Computed values

ScAl (space group Pm-3m, No. 221), isolated [110] nanowire with a diameter of 0.78 nm, made, 12 atoms per repeat, as Al6Sc6; RPBE on rescaled r²SCAN geometries; maximum atomic magnetic moment 0.35 Bohr magnetons; algebraically smallest magnetic moment on any atom (largest moment defined as positive) -0.04 Bohr magnetons; net total of the atom-resolved magnetic moments (12-atom cell) 0.70 Bohr magnetons
Si (space group P6₃/mmc, No. 194), brittle cleavage parallel to the (0001) crystallographic plane, hexagonal-diamond structure, cut between atomic planes 2.37 Å apart; r2SCAN; largest site magnetic moment with the two halves pulled rigidly apart by 1.9 Å 0.22 Bohr magnetons; largest site magnetic moment with the two halves pulled rigidly apart by 2.6 Å 0.25 Bohr magnetons; largest site magnetic moment with the two halves pulled rigidly apart by 3.6 Å 0.26 Bohr magnetons; maximum atomic moment m_max in the large-separation limit of rigid cleavage 0.26 Bohr magnetons
IrAl₃ (space group P6₃/mmc, No. 194), brittle cleavage parallel to the (01-12) crystallographic plane, Na3As-type structure, cut between atomic planes 0.89 Å apart, with Ir and Al outermost on both sides; r2SCAN; largest site magnetic moment with the two halves pulled rigidly apart by 1.9 Å 0.04 Bohr magnetons; largest site magnetic moment with the two halves pulled rigidly apart by 2.6 Å 0.05 Bohr magnetons; largest site magnetic moment with the two halves pulled rigidly apart by 3.6 Å 0.06 Bohr magnetons; maximum atomic moment m_max in the large-separation limit of rigid cleavage 0.07 Bohr magnetons
Ni₂Si (space group Pnma, No. 62), isolated [001] nanowire with a diameter of 0.64 nm, made, 21 atoms per repeat, as Ni14Si7; RPBE on rescaled r²SCAN geometries (remark: functionals differ widely on its moments); maximum atomic magnetic moment 0.00 Bohr magnetons
NbAs (space group I4₁md, No. 109), isolated 1.13 nm thick (112) slab, 10 atomic layers, unlike faces with the top one Nb-terminated, with 3.2 F atoms/nm² adsorbed in an ordered layer on the top face; RPBE on rescaled r²SCAN geometries (remark: functionals differ widely on its moments); maximum atomic magnetic moment 0.41 Bohr magnetons; algebraically smallest magnetic moment on any atom (largest moment defined as positive) -0.02 Bohr magnetons; net total of the atom-resolved magnetic moments (21-atom cell) 0.67 Bohr magnetons
CoSi (space group P2₁3, No. 198), isolated [111] nanowire with a diameter of 1.32 nm, made, 98 atoms per repeat, as Co49Si49; RPBE on rescaled r²SCAN geometries; maximum atomic magnetic moment 1.21 Bohr magnetons; algebraically smallest magnetic moment on any atom (largest moment defined as positive) -0.18 Bohr magnetons; net total of the atom-resolved magnetic moments (98-atom cell) 15.08 Bohr magnetons
NbP (space group I4₁md, No. 109), brittle cleavage parallel to the (001) crystallographic plane, NbAs-type structure, cut between atomic planes 1.91 Å apart, with Nb outermost on one side and P on the other; r2SCAN (remark: r2SCAN probably overstates the clean faces' magnetism); largest site magnetic moment with the two halves pulled rigidly apart by 1.4 Å 0.50 Bohr magnetons; largest site magnetic moment with the two halves pulled rigidly apart by 1.9 Å 0.69 Bohr magnetons; largest site magnetic moment with the two halves pulled rigidly apart by 2.6 Å 0.83 Bohr magnetons; largest site magnetic moment with the two halves pulled rigidly apart by 3.6 Å 0.85 Bohr magnetons; maximum atomic moment m_max in the large-separation limit of rigid cleavage 0.83 Bohr magnetons
Al₃Zr (space group I4/mmm, No. 139), isolated [100] nanowire with a diameter of 0.62 nm, made, D023 structure, 7 atoms per repeat, as Al5Zr2; PBEsol on rescaled r²SCAN geometries; maximum atomic magnetic moment 0.48 Bohr magnetons; algebraically smallest magnetic moment on any atom (largest moment defined as positive) -0.02 Bohr magnetons; net total of the atom-resolved magnetic moments (7-atom cell) 0.50 Bohr magnetons